We ran ωB97M-V//ωB97X-D3(BJ) on the gas-phase dissociative ionization e⁻ + PH(NMe2) → P(NMe2)⁺ + H + 2 e⁻ (remark: not checked against measurements) and found that its thermochemical threshold E_th(0 K) is 9.97 eV.

When the gas-phase dissociative ionization e⁻ + TiCl(OMe) → TiCl + OCH3⁺ (rearranged) + 2 e⁻ is calculated with ωB97M-V//ωB97X-D3(BJ) (remark: not checked against measurements), the thermochemical threshold E_th(0 K) is 11.92 eV.

We ran B2GP-PLYP-D3(BJ)//ωB97X-D3(BJ) on the gas-phase dissociative ionization e⁻ + Ga(C5Me5) → Ga + C5Me5⁺ + 2 e⁻ (remark: not checked against measurements) and found that its thermochemical threshold E_th(0 K) is 10.26 eV.

We ran PBE0-D3(BJ)//ωB97X-D3(BJ) on the gas-phase dissociative ionization e⁻ + InMe2(O2CH) → InMe2 + O2CH⁺ (rearranged) + 2 e⁻ (remark: not checked against measurements) and found that its thermochemical threshold E_th(0 K) is 12.11 eV.

When the gas-phase dissociative electron attachment e⁻ + ZrCl3(SMe) → ZrCl2(SMe)⁻ (rearranged) + Cl is calculated with B2GP-PLYP-D3(BJ)//ωB97X-D3(BJ) (remark: not checked against measurements; a ground state's spin is unsure), the thermochemical threshold E_th(0 K) is 3.81 eV.

When dissociative electron capture by GeF to give Ge + F⁻ in the gas phase is calculated with B2GP-PLYP-D3(BJ)//ωB97X-D3(BJ) (remark: not checked against measurements; an atom's spin-orbit lowering may be too small), the thermochemical threshold E_th(0 K) is 1.91 eV.

We ran PBE0-D3(BJ)//ωB97X-D3(BJ) on the gas-phase dissociative electron attachment e⁻ + TiCl3(OSiMe3) → TiCl2(OSiMe3)⁻ + Cl (remark: not checked against measurements) and found that its thermochemical threshold E_th(0 K) is 2.53 eV.

When the gas-phase ion-pair formation e⁻ + SiMe2Cl → SiMeCl⁺ + CH3⁻ + e⁻ is calculated with PBE0-D3(BJ)//ωB97X-D3(BJ) (remark: not checked against measurements), the thermochemical threshold E_th(0 K) is 11.01 eV.